Computed values

| compound | space group | functional | remark | mixing enthalpy with respect to P4/mmm Sr2CoPdN and P4/mmm Ba2CoPdN [meV/atom] |
|---|---|---|---|---|
| BaSrCoPdN | Imma | DFT-PBEsol | doubtful: the cell and its end members may not have kept one structure | 12.98 |
| Ba3SrCo2Pd2N2 | Fmmm | SevenNet-0 (machine-learned potential) | doubtful: the cell and its end members may not have kept one structure | 6.475 |